| Compound | Space group | Case | Method | Remark | Result | expt. |
|---|---|---|---|---|---|---|
| Fr2TlAlF6 | Fm-3m | - | HISS | - | calculated smallest valence-to-conduction band gap at the same k-point 7.323 eV; mh* (harmonic average over directions) 3.438 m_e | - |
| CsHgBrI2 (001) surface | P2_1/m | 8.2 Å thick layer | r2SCAN meta-GGA | - | calculated smallest valence-to-conduction band gap at the same k-point 2.825 eV | - |
| KZnP | - | film, in (11-20) orientation,, approximately 8 Å thick, with Rb on the outermost K sites | HSE06 hybrid DFT | - | calculated smallest valence-to-conduction band gap at the same k-point 2.045 eV | - |
| In2Al3PAs4 | Cm | - | rev-vdW-DF2 | - | calculated smallest valence-to-conduction band gap at the same k-point 0.956 eV | - |
| GeO2 | Pnma | - | DFT (PBEsol) | doubtful: it relaxed to a cell whose proportions differ from the given one's by over 8% | calculated smallest valence-to-conduction band gap at the same k-point 2.873 eV | GeO2 (rutile, P42/mnm): band gap = 4.68 eV |
| PdSe6I2 | P-1 | two-dimensional (2D) nanosheet, 4-layer stack | HSE06+D3 | - | calculated smallest valence-to-conduction band gap at the same k-point 1.753 eV | - |
| Mg2CdZnSe4 | I-42m | (100) surface, 8.9 Å film | HSE06 hybrid DFT | - | calculated smallest valence-to-conduction band gap at the same k-point 1.216 eV | - |
| scandium(III) sulfide (Sc2S3) | Fddd | - | HISS | - | calculated smallest valence-to-conduction band gap at the same k-point 2.520 eV | band gap = 2.8 eV |
| Hf3Zr2S9Te | Cm | two-dimensional (2D) nanosheet, number of layers: 1 | HSE06+D3 | - | calculated smallest valence-to-conduction band gap at the same k-point 0.834 eV | - |
| MgHg4SeTe4 | Imm2 | - | HISS | - | calculated smallest valence-to-conduction band gap at the same k-point 0.597 eV | - |
| InAl2NAs2 (010) surface | Cm | 7.5 Å thick layer | HSE06 hybrid DFT | - | calculated smallest valence-to-conduction band gap at the same k-point 1.819 eV | - |
| Ba2HgAsBi (110) surface | Cmc2_1 | 9.2 Å thick layer | r2SCAN meta-GGA | - | calculated smallest valence-to-conduction band gap at the same k-point 0.761 eV | - |
| MgZn2Te3 | I-4m2 | - | HSE06 hybrid DFT | - | calculated smallest valence-to-conduction band gap at the same k-point 2.383 eV | - |
| CdInPSe | - | film, in (11-20) orientation,, roughly 8 angstroms thick, using the ordered phase's crystallographic axes, outermost phosphorus atoms replaced by arsenic | HSE06 hybrid DFT | - | calculated smallest valence-to-conduction band gap at the same k-point 2.072 eV | - |
| CaBi2O4 (110) surface | C2/m | 13.3 Å thick layer | SOGGA | - | calculated smallest valence-to-conduction band gap at the same k-point 2.076 eV | - |
| SnGeSTe | Pm | - | HISS | - | calculated smallest valence-to-conduction band gap at the same k-point 1.224 eV; mh* (harmonic average over directions) 0.248 m_e | - |
| Sr2AlGeP (010) surface | P2_1/m | 16.9 Å thick layer | r2SCAN meta-GGA | - | calculated smallest valence-to-conduction band gap at the same k-point 0.606 eV | - |
| InGaP2 (11-20) surface | P3m1 | 4.0 Å thick layer | rev-vdW-DF2 | - | calculated smallest valence-to-conduction band gap at the same k-point 1.933 eV | bulk Ga0.5In0.5P (alloy, F-43m): band gap = 1.9 eV (298 K, direct, random alloy (disordered Ga/In)) |
| cobalt phosphoselenide (CoPSe) | Pca2_1 | - | DFT (PBEsol) | - | calculated smallest valence-to-conduction band gap at the same k-point 1.181 eV | - |
| NaAuC2 (110) surface | P4/mmm | 5.3 Å thick layer | HSEsol | - | calculated smallest valence-to-conduction band gap at the same k-point 3.061 eV | - |
| Al2SiSe (110) surface | I-42d | 10.1 Å thick layer | r2SCAN meta-GGA | - | calculated smallest valence-to-conduction band gap at the same k-point 0.890 eV | - |
| InAl3P2Sb2 | P3m1 | - | HISS+SOC | - | calculated smallest valence-to-conduction band gap at the same k-point 1.057 eV; mh* (harmonic average over directions) 0.247 m_e | - |
| RbLiCl2 | Cmcm | (100) surface, 4.1 Å film | HSEsol | - | calculated smallest valence-to-conduction band gap at the same k-point 5.966 eV | - |
| Ag2HgSiS3Se (010) surface | Cm | 3.9 Å thick layer | HSE06 hybrid DFT | - | calculated smallest valence-to-conduction band gap at the same k-point 1.788 eV | - |